Simulation summary

La2Ir4GaSn3 in P-4m2, tetragonal by r²SCAN+SOC => average DOS within approximately ±0.2 eV of the Fermi level 0.586 states/eV per atom
ordered Ga0.5Al0.5P0.625As0.375 in Pmm2, orthorhombic, under an applied pressure of 8 GPa by M11-L (remark: doubtful) => extinction coefficient at 193 nm 2.912